[DFT-PBEsol] YInO3 (space group R32): elastic stiffness coefficient c44 = 60.32 GPa, Poisson's ratio (Hill) = 0.331, longitudinal wave velocity of the polycrystalline aggregate = 6.201 km/s, transverse acoustic velocity vT in polycrystalline form = 3.117 km/s, Debye temperature from elastic wave velocities = 435.9 K
[PET-OMat-S (machine-learned potential)] InVC2 (space group P63mc): elastic stiffness coefficient c44 = 31.72 GPa
[PET-OMAD-S (machine-learned potential)] Li2ZrRh4Bi (space group R-3m): elastic stiffness coefficient c44 = 51.83 GPa, Poisson's ratio (Hill) = 0.331
[DFT-PBE] BaSr2Ti3O9 (space group P-3m1): elastic stiffness coefficient c44 = 103.1 GPa, Poisson's ratio (Hill) = 0.236, longitudinal wave velocity of the polycrystalline aggregate = 7.635 km/s, transverse acoustic velocity vT in polycrystalline form = 4.489 km/s, Debye temperature from elastic wave velocities = 638.3 K